- Zn4P6N12Se (space group No. 217): HLE16 calculated largest gap near E_F 5.331 eV, calculated energy gap between occupied and unoccupied states 5.331 eV
- In2AlN3 (space group P3m1), C substituting for N (site 2 of 6), 1 in 18: PBEsol calculated largest gap near E_F 0.268 eV, calculated energy gap between occupied and unoccupied states 0.000 eV